Simulation summary

A sheet of ZrSe2 was studied in DFT-PBEsol, where its min. optical phonon freq. at Γ (imag. as negative) equals 107.5 cm^-1.